Computed values

## aqueous cleavage of the Si-C bond of Si(OH)3-C6H5 (a cluster model of a low-k film, as made or after a plasma) by water, direct pathway with no adduct intermediate, in pure water, 3 extra water molecules treated explicitly
r2SCAN-D4/SMD//B3LYP-D4 results
remark: this method missed its lab check
Gibbs energy barrier at 25 °C (largest rise from the reactants or any minimum reached first): 142.5 kJ/mol
log10 of the Eyring rate per bond in s⁻¹ (25 °C, in pure water): -12.2